The (10-11) facet of Lu2O3 (lutetium sesquioxide) (space group R-3c) (9.2-Å-thick slab) was studied in r2SCAN+D3(BJ), where its calculated E_g equals 3.21 eV. As measured, bulk Lu2O3 (cubic, Ia-3) has a band gap of 5.8 eV. The (0001) surface of RhCu2 (space group P-3m1) (18.8 Å film) was studied in PBEsol, where its work function Φ equals 5.09 eV. Zr2ScFe2Cu (space group I4mm) was studied in PBEsol, where its formation energy referenced to the P4/mmm phases of Sc3Fe2Cu and Zr3Fe2Cu equals -19.21 meV atom⁻¹. ZnIn2Se2S2 (space group Cmm2) was studied in BLYP (remark: doubtful: it includes the strain energy of another functional's geometry), where its formation energy referenced to the P-42m phases of ZnIn2Se4 and ZnIn2S4 equals 2.192 meV atom⁻¹. chalcopyrite copper gallium ditelluride (space group I-42d) was studied in r2SCAN, where its median energy of optical transitions equals 3.489 eV. A selenium dopant on an iodine site in ordered CsBr0.6I0.4 (space group C2/m) (1/6 substitution) was studied in MS-PBEl, where its total magnetization of the cell equals 0.999 μ_B and its largest local magnetic moment (spin contribution) equals 0.512 μ_B. Within PBEsol, a hafnium dopant on a titanium site (6-fold site) in Ti3Nb3Si4 (space group Amm2) (1/9 substitution) is found to have a lattice parameter a of 3.463 Å, a lattice parameter b of 9.406 Å, a c-axis length of 9.404 Å, a mean dopant-site bond length (CN = 6) of 2.649 Å and a per-atom volume change ΔV/V_0 of 1.008 %. Neutral interstitial boron in TaMo2 (space group P-3m1) (supercell size: 36 atoms, chemical potential limit: Mo-rich) was studied in r2SCAN, where its formation energy E_f equals 1.27 eV. Within r2SCAN, neutral interstitial carbon in Y3PtGa3Sn2 (space group P31m) (cell size N_atoms = 27) is found to have a mean density of states in a window of roughly ±0.4 eV centred on E_F of 0.387 states/eV per atom. Within r2SCAN+D3(BJ), a 2D sheet of Mg2Al2S3Te2 (space group P-3m1) (1 layer thick) is found to have a VBM depth below vacuum of 5.54 eV. Rb2CoNi2S4 (space group Fmmm) was studied in r2SCAN, where its calculated maximum gap around the Fermi energy equals 0.544 eV and its calculated energy gap between occupied and unoccupied states equals 0.544 eV. Within PBEsol, GdAu2Si2 (space group P4/nmm) is found to have a lattice parameter a of 4.260 Å and a c-axis length of 10.15 Å. the LaCu2F6(110) surface (space group C2/m) (3.7-Å-thick slab) was studied in PBEsol, where its largest local magnetic moment (spin contribution) equals 0.403 μ_B. A neutral tantalum antisite on the aluminum site in Ta4Al3 (space group P6/mmm) (cell size N_atoms = 28) was studied in HSE06, where its mean density of states in a window of roughly ±0.4 eV centred on E_F equals 0.526 states/eV per atom. A neutral bromine antisite on the niobium site in Fr2NbSeBr5 (space group I4mm) (36-atom simulation cell, with respect to the elemental phases) was studied in r2SCAN, where its formation energy E_f equals 7.65 eV. Within r2SCAN, TiTe (titanium(II) telluride) (space group Pnma) is found to have a lattice parameter a of 6.790 Å, a lattice parameter b of 3.784 Å, a c-axis length of 6.718 Å, a calculated density of 6.753 g cm⁻³, a mean nearest-neighbour (NN) spacing of 2.702 Å and a min. internuclear distance of 2.702 Å.